Calculations on monoclinic HfSe3 (hafnium triselenide) (P2_1/m, no. 11) (scheme: MBD-FI, parts: layers) with HSE06+MBD-FI (on r2SCAN+rVV10's structures) yield an exfoliation energy in HSE06+MBD-FI of 17.1 meV/Å².
Calculations on InGeSe (R-3m) (scheme: MBD-FI, parts: layers) with HSE06+MBD-FI (on r2SCAN+rVV10's structures) yield an exfoliation energy in HSE06+MBD-FI of 11.7 meV/Å².
With HSE06+MBD-FI (on r2SCAN+D4's structures), we obtain for trigonal HfMo2O8 (hafnium molybdate) (P-31c, no. 163) (scheme: MBD-FI, parts: layers) an exfoliation energy in HSE06+MBD-FI of 28.4 meV/Å².
Calculations on 1T-ZrTe2 (P-3m1) (scheme: MBD-FI, parts: layers) with HSE06+MBD-FI (on r2SCAN+rVV10's structures) yield an exfoliation energy in HSE06+MBD-FI of 22.71 meV/Å².
With HSE06+MBD-FI (on r2SCAN+D4's structures), we obtain for tetragonal Nb3Se2 (I4/mmm, no. 139) (scheme: MBD-FI, parts: layers) an exfoliation energy in HSE06+MBD-FI of 31.8 meV/Å².
Calculations on 1T-vanadium diselenide (P-3m1, no. 164) (scheme: MBD-FI, parts: layers) with HSE06+MBD-FI (on r2SCAN+rVV10's structures) yield an exfoliation energy in HSE06+MBD-FI of 19.7 meV/Å².
With HSE06+MBD-FI (on r2SCAN+rVV10's structures), we obtain for Al2CS (P-3m1) (scheme: MBD-FI, parts: layers) an exfoliation energy in HSE06+MBD-FI of 12.3 meV/Å².
With HSE06+MBD-FI (on r2SCAN+rVV10's structures), we obtain for rhombohedral CrGeTe3 (chromium germanium telluride) (R-3, no. 148) (scheme: MBD-FI, parts: layers) an exfoliation energy in HSE06+MBD-FI of 16.43 meV/Å².